Simulation summary

| compound | space group | functional | net magnetic moment μ [μ_B/atom] |
|---|---|---|---|
| GaRhF6 | P-421m | r2SCAN meta-GGA | 0.00 |
| Be2CON2 | Cmc21 | r2SCAN+rVV10 | 0.00 |
| PdAgGa2 | Amm2 | r2SCAN meta-GGA | 0.00 |
| CaGaSb2 | P21/m | r2SCAN meta-GGA | 0.00 |